First-principles data

Compound & Symmetry & System & Theory & Remark & Result \\
\hline
InSbSe & Pm & electrons & HSE06 + spin-orbit coupling & - & maximum S²σ/τ at 300 K for abs(S) ≥ 100 μV/K 2.6 ×10¹⁰ W/(m K² s); maximum S²σ/τ at 600 K for abs(S) ≥ 100 μV/K 19 ×10¹⁰ W/(m K² s) \\
Sr3TeSe2 & Immm & holes & r2SCAN + spin-orbit coupling & - & highest power factor normalised by the relaxation time at 300 K 4.6 ×10¹⁰ W/(m K² s); highest power factor normalised by the relaxation time at 600 K 15 ×10¹⁰ W/(m K² s); highest power factor normalised by the relaxation time at 900 K 26 ×10¹⁰ W/(m K² s) \\
CuMg2GaSe4 & I-42m & electrons & r2SCAN + spin-orbit coupling & - & maximum S²σ/τ at 300 K for abs(S) ≥ 100 μV/K 1.6 ×10¹⁰ W/(m K² s); maximum S²σ/τ at 600 K for abs(S) ≥ 100 μV/K 4.5 ×10¹⁰ W/(m K² s); maximum S²σ/τ at 900 K for abs(S) ≥ 100 μV/K 17 ×10¹⁰ W/(m K² s) \\
orthorhombic Ba1 Mg2 O7 Ti2 & No. 44 & valence-band holes & HSE06 + spin-orbit coupling & - & highest power factor normalised by the relaxation time at 300 K 14 ×10¹⁰ W/(m K² s); highest power factor normalised by the relaxation time at 600 K 27 ×10¹⁰ W/(m K² s); highest power factor normalised by the relaxation time at 900 K 39 ×10¹⁰ W/(m K² s) \\
monoclinic Cu2 Hg1 S2 Se2 Si1 & No. 5 & valence-band holes & HSE06 + spin-orbit coupling & - & maximum S²σ/τ at 300 K for abs(S) ≥ 100 μV/K 9.5 ×10¹⁰ W/(m K² s) \\
rock-salt PbTe & Fm-3m & electrons & r2SCAN + spin-orbit coupling & The undoped crystal's own electrons and holes change the coefficient by 10 μV/K or more up to 10¹⁸ per cm³ at 300 K, up to 10¹⁹ at 600 K and up to 10¹⁹ at 900 K, and the second set's often at heavier doping and lower temperature too. Those values hang on the gap, and on giving electrons and holes the same relaxation time. r2SCAN usually makes a gap too narrow. HSE06 gives these bands a gap of 0.19 eV & highest power factor normalised by the relaxation time at 300 K 6.3 ×10¹⁰ W/(m K² s); highest power factor normalised by the relaxation time at 600 K 27 ×10¹⁰ W/(m K² s); highest power factor normalised by the relaxation time at 900 K 61 ×10¹⁰ W/(m K² s) \\
trigonal Ag1 As2 La1 Zn1 & No. 156 & free carriers (electrons) & HSE06 + spin-orbit coupling & - & maximum S²σ/τ at 300 K for abs(S) ≥ 100 μV/K 13 ×10¹⁰ W/(m K² s) \\
monoclinic Ba7 F8 In2 Se6 & No. 12 & valence-band holes & r2SCAN + spin-orbit coupling & - & highest power factor normalised by the relaxation time at 300 K 4.2 ×10¹⁰ W/(m K² s); highest power factor normalised by the relaxation time at 600 K 6.5 ×10¹⁰ W/(m K² s); highest power factor normalised by the relaxation time at 900 K 9.2 ×10¹⁰ W/(m K² s) \\